PbCdOCl₂ (010) [P2₁/c, No. 14], 18.1 Å thick film by BEEF-vdW → ionization energy 7.34 eV
GaAlAsSb [Pmm2], (100) surface, 14.6 Å film by WC → ionization energy 4.57 eV
GeSi₅ (001) [P2/c, No. 13], 12.3 Å film with H-terminated surfaces by optB88-vdW (remark: doubtful: the cells may differ in a second way, such as a distortion that only some of them made, so their differences needn't come from the stated change) → ionization energy 5.12 eV
Ba2SiO2S2 [P21/m], (010) surface, 6.1 Å film by MS-PBEl → ionization energy 4.77 eV
Ag₂CdSiSeTe₃ (010) [Cm, No. 8], 8.8 Å thick film by HSE06 hybrid DFT → ionization energy 5.80 eV
AgSnInSe₃ (010) [Cmcm, No. 63], 13.4 Å thick film by DFT-LDA → ionization energy 5.19 eV
PbAl2TiO6 [C2/c], (001) surface, 5.5 Å film by vdW-DF-C09 → ionization energy 5.98 eV
Sc₂V₃O₈ (100) [C2/m, No. 12], 5.0 Å thick film by HSE06 hybrid DFT → ionization energy 1.83 eV
MgSn3O4, neutral Mg vacancy in a sheet, 32-atom cell by DFT-LDA (remark: doubtful) → ionization energy 5.16 eV
YScCu₂O₄ (112̄0) [P3̄m1, No. 164], 8.4 Å thick film by HSE06 hybrid DFT → ionization energy 4.75 eV
alpha-AgVO3 [C2/c], (001) surface, 5.3 Å film by HISS → ionization energy 8.52 eV
SrCoTeO₅ (010) [C2/c, No. 15], 9.4 Å thick film by r2SCAN meta-GGA → ionization energy 4.47 eV
Tl2ZrF6 [P-3m1], (10-10) surface, 5.3 Å film by DFT (PBEsol) → ionization energy 7.32 eV
σ-nickel pyrophosphate (010), 14.7 Å thick film by DFT (PBEsol) (remark: not the ground state) → ionization energy 6.46 eV
HgTl₄S₂ (100) [P1̄, No. 2], 7.8 Å thick film by r2SCAN meta-GGA → ionization energy 4.56 eV
Sc5GaN6 [C2/m], (010) surface, 14.1 Å film by DFT-LDA → ionization energy 3.80 eV